Simulation summary

orthorhombic CaAuGa (Imm2), (100) slab, thickness t = 4.5 Å by r2SCAN → surface energy per unit area 0.99 J/m^2
SrSnF6 (Fm-3m), (001) surface, 8.7 Å film by HSE06 → surface energy per unit area 0.28 J/m^2
Ga-III (I4/mmm), (110) surface, 14.0 Å film by r2SCAN → surface energy per unit area 0.59 J/m^2; vs measured: Ga (Cmce): mean surface energy 0.77 J/m² (293 K)
trigonal Co2AuCuSn4 (P-3m1), (10-10) slab, thickness t = 10.5 Å by HISS (remark: doubtful: it includes the strain energy of another functional's geometry) → surface energy per unit area 1.17 J/m^2
orthorhombic MnFe4 (Fmmm), (010) slab, thickness t = 5.9 Å by AM05 (remark: doubtful: it includes the strain energy of another functional's geometry) → surface energy per unit area 3.30 J/m^2
monoclinic KBiO2 (C2/c), (100) slab, thickness t = 9.6 Å by r2SCAN → surface energy per unit area 0.51 J/m^2
cubic ZrCoNiSn (F-43m), (110) slab, thickness t = 6.6 Å by LDA (remark: doubtful: it includes the strain energy of another functional's geometry) → surface energy per unit area 1.77 J/m^2
monoclinic Zr2CoGa (P21/m), (110) slab, thickness t = 9.1 Å by PET-OMat-S (machine-learned potential) → surface energy per unit area 1.88 J/m^2